First-principles data

Crystal, Symmetry, System, Method, Remark, Result
gas-phase dissociative electron attachment e⁻ + tBuNH2 → (CH3)2CNH2⁻ + CH3, -, parent molecule: tert-butylamine, PBE0-D3(BJ)//ωB97X-D3(BJ), not checked against measurements, "Eth (thermochemical, 0 K) 3.67 eV"
Ti segregant at the coincidence interface between Mo(110) and β-Si3N4(0001), -, "solute coverage 1 atom per 1.05 nm², 15:2 coincidence cell, 19.5° rotation, Si3N4 strained 3.6% and 1.5%", DFT (PBEsol), "not checked against measurements; an idealized interface, with no sites tried inside the Si3N4", "lowest segregation energy, referenced to a substitutional site in bulk Mo (negative values favour segregation) -0.53 eV"
oxygen vacancy (V_O) close to the interface between amorphous HfO2 and amorphous InGa3Zn2O8, -, "2.0 Å from interface 2 in a-HfO2, coordinated by 3 Hf", hybrid DFT (HSE06), one site in one model; shallow levels aren't counted; a lower structure may be missing, stable charge state q for any EF in the a-InGa3Zn2O8 gap 2 e
gas-phase ion-pair formation e⁻ + SnCpMe3 → SnCpMe2⁺ + CH3⁻ + e⁻, -, -, B2GP-PLYP-D3(BJ)//ωB97X-D3(BJ), not checked against measurements, "Eth (thermochemical, 0 K) 8.74 eV"
Pt5TlSi, "P4/mmm, #123", r2SCAN-relaxed structure, DFT (PBEsol), -, "a-axis ρ₀λ figure of merit in the constant-mean-free-path approximation 12.9 ×10⁻¹⁶ Ω m²; ρ₀λ product along c (constant mean free path approximation) 16.8 ×10⁻¹⁶ Ω m²; ρλ product (constant mean free path, from the direction-averaged conductivity) 14.0 ×10⁻¹⁶ Ω m²"
2H-WSe2, P63/mmc, Ir on W's site, DD-RSH-CAM, this charge state isn't settled, "r_min(Ir–Se), charge state q = -2 2.41 angstrom; iridium displacement from the lattice site in the -2 charge state 0.70 angstrom"
diamond cubic Si, Fd-3m, "B on Si's site next to S on Si's site, charge 0, spin 1/2, about C3v symmetry, nucleus: Si with 4 Si at 2.35 to 2.38 Å, 3.79 Å from the atom with the most spin, mean of 6 alike", hybrid DFT (HSE06), probably depends on the cell's size, local spin population from Voronoi analysis 0.011 electrons; s-orbital spin population in the atom's PAW sphere 0.001 electrons; p-projected spin magnetization within the atom's PAW sphere 0.002 electrons
isolated slab with 8 metal-atom layers built from bulk ferroelectric Pca21 HfO2 in the (010) orientation, -, "c-axis polarization, 2 H2O added to each side of the slab, in-plane cell area 26 Å²", one-shot HSE06 on r2SCAN+rVV10 orbitals and geometries, not checked against measurements; sensitive to the arrangement of H; the k-mesh can miss a band edge, mean ionization potential (IP) of the top and bottom surfaces 8.05 eV; average electron affinity (EA) of the top and bottom surfaces 1.74 eV; computed bandgap (counting any surface states) 6.31 eV